Q: What does r2SCAN on HSE06 geometries give for a H_i-V_N pair in h-boron nitride [P63/mmc, #194] (at the measured lattice, charge -1, spin 1/2, about Cs symmetry, nucleus: B with 3 N at 1.44 to 1.47 Å, 2.67 Å from the atom with the most spin, mean of 2 alike)?
A: The ¹¹B quadrupolar coupling constant CQ is 3.60 MHz and the integrated spin magnetization in the atom's Voronoi volume is 0.015 electrons.